First-principles data

α-lithium antimonide was studied in r2SCAN meta-GGA, where its Raman shift of the strongest line above 50 cm⁻¹ equals 260 cm^-1, its Raman efficiency of the most intense line above 50 cm⁻¹ equals 468.5 10⁻⁹ per cm and steradian, its total Raman efficiency S_tot for shifts above 50 cm⁻¹ without LO lines equals 894.3 10⁻⁹ per cm and steradian, its integrated intensity of the dominant Raman line normalised to the sum over all lines above 50 cm⁻¹ (LO lines excluded) equals 52 % and its highest zone-centre vibrational wavenumber excluding the longitudinal-optical (LO) shift equals 426 cm^-1.
RbPb2Cl5 (I4/mcm) was studied in DFT (PBEsol), where its Raman shift of the strongest line above 50 cm⁻¹ equals 200 cm^-1, its Raman efficiency of the most intense line above 50 cm⁻¹ equals 456.8 10⁻⁹ per cm and steradian, its total Raman efficiency S_tot for shifts above 50 cm⁻¹ without LO lines equals 1133.8 10⁻⁹ per cm and steradian, its integrated intensity of the dominant Raman line normalised to the sum over all lines above 50 cm⁻¹ (LO lines excluded) equals 40 % and its highest zone-centre vibrational wavenumber excluding the longitudinal-optical (LO) shift equals 216 cm^-1.